When PtFe2Ni5 (Cmmm) is calculated with DFT (LDA), the DOS near EF (about ±0.2 eV) is 1.061 states/eV per atom, the spin polarisation in the vicinity of the Fermi level is -64.04 % and the largest single-site spin moment (m_max) is 2.829 Bohr magnetons.

When Nb3CAs (Cmcm) is calculated with DFT-r2SCAN, the DOS near EF (about ±0.2 eV) is 0.502 states/eV per atom, the G_VRH is 82.98 GPa, the modulus of elasticity (Hill average) is 219.4 GPa, the isotropic Poisson ratio (VRH) is 0.322, the longitudinal sound speed in the polycrystalline material is 6.217 km/s and the polycrystalline transverse sound velocity is 3.186 km/s.

When AlB4Sb3As2 (R3m) ([11-20] axis strained uniaxially by +2.25%) is calculated with DFT-r2SCAN (remark: doubtful: the cells may differ in a second way, such as a distortion that only some of them made, so their differences needn't come from the stated change), the DOS near EF (about ±0.2 eV) is 0.228 states/eV per atom.

We ran DFT-PBEsol on niobium monoxide (P4/nmm) and found that its DOS near EF (about ±0.2 eV) is 0.705 states/eV per atom and its Fermi-surface average of vF is 3.516 10⁵ m/s.

When PbZn4Se2Te3 (C2/m) (at 1.5 GPa) is calculated with LAK, the DOS near EF (about ±0.2 eV) is 0.108 states/eV per atom.

When V2TiSi2C5 (P3m1) is calculated with DFT (LDA) (remark: doubtful: the average over energy may be far from the value at the Fermi level itself, and can even change the other way), the DOS near EF (about ±0.2 eV) is 0.475 states/eV per atom.

When TiMoReS6 (P3m1) is calculated with r²SCAN+rVV10, the DOS near EF (about ±0.2 eV) is 0.335 states/eV per atom, the spin polarisation in the vicinity of the Fermi level is 47.26 % and the largest single-site spin moment (m_max) is 0.485 Bohr magnetons.

We ran TASK on VAg8 (I4/mmm) and found that its DOS near EF (about ±0.2 eV) is 0.420 states/eV per atom, its spin polarisation in the vicinity of the Fermi level is 37.64 % and its largest single-site spin moment (m_max) is 3.014 Bohr magnetons.

When HgPd2Ag (Fm-3m) is calculated with DFT-HSE06, the DOS near EF (about ±0.2 eV) is 0.186 states/eV per atom and the Fermi-surface average of vF is 10.08 10⁵ m/s.

When TaTiMoPd (P4mm) (+1.5% shear strain between [100] and [001]) is calculated with DFT-HSE06, the DOS near EF (about ±0.2 eV) is 0.488 states/eV per atom and the Fermi-surface average of vF is 4.984 10⁵ m/s.

When Co2Ni2Cu3 (Imm2) (under an applied pressure of 16 GPa) is calculated with DFT-r2SCAN, the DOS near EF (about ±0.2 eV) is 0.736 states/eV per atom, the spin polarisation in the vicinity of the Fermi level is -59.31 % and the largest single-site spin moment (m_max) is 1.846 Bohr magnetons.

We ran DFT-r2SCAN on BaCo2Si (P63/mmc) and found that its DOS near EF (about ±0.2 eV) is 0.351 states/eV per atom, its spin polarisation in the vicinity of the Fermi level is 5.93 % and its largest single-site spin moment (m_max) is 1.706 Bohr magnetons.

When Pd2BiTe (P-6m2) ([1-100] axis strained uniaxially by -2.4%) is calculated with HISS, the DOS near EF (about ±0.2 eV) is 0.359 states/eV per atom, the Fermi-surface average of vF is 6.951 10⁵ m/s, the strain-induced change in total energy is 1.902 meV per atom and the uniaxial normal stress (compression negative) is -1.293 GPa.

We ran rev-vdW-DF2 on MoRu3Ni2 (Amm2) ([100] axis strained uniaxially by +2%) and found that its DOS near EF (about ±0.2 eV) is 1.085 states/eV per atom, its strain-induced change in total energy is 7.194 meV per atom and its uniaxial normal stress (compression negative) is 8.058 GPa.

When Mg2Y3 (P4/mmm) is calculated with DFT-HSE06, the DOS near EF (about ±0.2 eV) is 0.809 states/eV per atom.

We ran DFT-HSE06 on Zr2Cu2GeSiSb2 (P-4m2) and found that its DOS near EF (about ±0.2 eV) is 0.131 states/eV per atom, its G_VRH is 60.22 GPa, its modulus of elasticity (Hill average) is 152.4 GPa, its elastic stiffness c11 is 199.2 GPa, its elastic stiffness c12 is 77.60 GPa and its elastic stiffness c13 is 78.07 GPa.

When Ge2SiC (R3m) is calculated with DFT-HSE06, the DOS near EF (about ±0.2 eV) is 0.094 states/eV per atom.

We ran DFT-r2SCAN on Ba2TiRuO6 (P4/mmm) and found that its DOS near EF (about ±0.2 eV) is 0.401 states/eV per atom.

We ran DFT-PBEsol on VSi4 (Im-3m) and found that its DOS near EF (about ±0.2 eV) is 0.543 states/eV per atom, its G_VRH is 70.91 GPa, its modulus of elasticity (Hill average) is 178.3 GPa, its elastic stiffness c11 is 162.7 GPa, its elastic stiffness c12 is 102.6 GPa and its elastic stiffness c44 is 124.5 GPa.

We ran r²SCAN+rVV10 on Sc2FeVO6 (R3) and found that its DOS near EF (about ±0.2 eV) is 0.594 states/eV per atom, its spin polarisation in the vicinity of the Fermi level is 16.80 % and its largest single-site spin moment (m_max) is 3.708 Bohr magnetons.

We ran DFT-r2SCAN on HfPtNi2Al4 (R3m) (cell parameters taken from TiPtNi2Al4) and found that its DOS near EF (about ±0.2 eV) is 0.468 states/eV per atom.

When Y3PdNiCuSi3 (P-6) ((0001) plane strained biaxially by +1.2%) is calculated with DFT-PBEsol, the DOS near EF (about ±0.2 eV) is 0.322 states/eV per atom, the strain-induced change in total energy is 2.252 meV per atom and the average in-plane stress (tensile positive) is 1.808 GPa.

We ran DFT-HSE06 on Sc6MnGeN (F-43m) and found that its DOS near EF (about ±0.2 eV) is 0.598 states/eV per atom, its spin polarisation in the vicinity of the Fermi level is -72.79 % and its largest single-site spin moment (m_max) is 4.268 Bohr magnetons.

When SrZrSb (I4/mmm) is calculated with DFT-r2SCAN, the DOS near EF (about ±0.2 eV) is 0.880 states/eV per atom.

When diiron silicide (P-62m) (under an applied pressure of 1.5 GPa) is calculated with DFT-PBEsol, the DOS near EF (about ±0.2 eV) is 0.826 states/eV per atom, the spin polarisation in the vicinity of the Fermi level is -29.80 % and the largest single-site spin moment (m_max) is 1.965 Bohr magnetons.

When CrH3 (Pm-3m) is calculated with rMS-RPBEl, the DOS near EF (about ±0.2 eV) is 0.182 states/eV per atom, the Fermi-surface average of vF is 5.079 10⁵ m/s, the spin polarisation in the vicinity of the Fermi level is -37.76 % and the largest single-site spin moment (m_max) is 2.705 Bohr magnetons.

We ran DFT (LDA) on NiLi6 (R-3m) and found that its DOS near EF (about ±0.2 eV) is 0.440 states/eV per atom.

When HfRu2Cu (P4/mmm) (at 4 GPa) is calculated with DFT (LDA), the DOS near EF (about ±0.2 eV) is 1.083 states/eV per atom and the Fermi-surface average of vF is 3.480 10⁵ m/s.

We ran AM05 on RbIn2TiCl6 (R3) ((0001) plane strained biaxially by -0.75%) and found that its DOS near EF (about ±0.2 eV) is 0.679 states/eV per atom, its spin polarisation in the vicinity of the Fermi level is 100 % and its largest single-site spin moment (m_max) is 0.958 Bohr magnetons.

We ran DFT-r2SCAN on TiFe2Al (Fm-3m) (remark: doubtful: the run may have ended in a false, metastable or unconverged electronic or spin state) and found that its DOS near EF (about ±0.2 eV) is 1.020 states/eV per atom, its Fermi-surface average of vF is 2.786 10⁵ m/s, its spin polarisation in the vicinity of the Fermi level is -55.83 % and its largest single-site spin moment (m_max) is 2.251 Bohr magnetons.

We ran DFT-HSE06 on Sc4Ir2Zn (R-3m) and found that its DOS near EF (about ±0.2 eV) is 0.522 states/eV per atom.

We ran r²SCAN+D3(BJ) on ordered Zr0.5Ti0.5SeTe (P3m1) (under an applied pressure of 3 GPa) and found that its DOS near EF (about ±0.2 eV) is 0.289 states/eV per atom.